First-principles data

formula & system & method & remark & solution energy (taking up monoclinic NbON and giving off monoclinic HfO2) [eV per Nb] \\
\hline
a free-standing (001) film of 6 cation layers cut from monoclinic (P21/c) HfO2 & 2×1 cell, bare, doped with 1 Nb for Hf and 1 N for O per 53 Å² cell, dopants in the second cation layer & one-shot HSE06 on r2SCAN+rVV10 orbitals and geometries & not checked against measurements & 0.472 \\